First-principles data

DFT-r2SCAN predicts that LiCu₂PSe₄ (I4̄, no. 82) has a magnetization M of 0.00 μB per atom.
Boltzmann equation in r2SCAN predicts that InSnTaO6 (P321) (temperature: 300) has an isotropic average of the lattice thermal conductivity tensor at 300 K (Boltzmann transport, r2SCAN meta-GGA) of 7.77 W/(m·K), a minimum over directions of the r2SCAN lattice thermal conductivity (LTC) at 300 K of 7.60 W/(m·K), a ratio of maximum to minimum directional lattice thermal conductivity at 300 K from the Boltzmann transport equation with the r2SCAN functional of 1.04, an average phonon linewidth-to-frequency ratio at 300 K from the Boltzmann transport equation with r2SCAN of 1.45 % and an off-diagonal share of the lattice thermal conductivity at 300 K from r2SCAN Boltzmann transport of 5.90 %.
DFT-r2SCAN gives Ni2HfS4 (I41/a) a bulk modulus B of 125 GPa.
r2SCAN+rVV10 gives a (101̄2)-oriented Mg₅Zn₂Se₇ surface (P3m1, no. 156) (remark: may be polar) a surface energy of 0.71 J/m^2.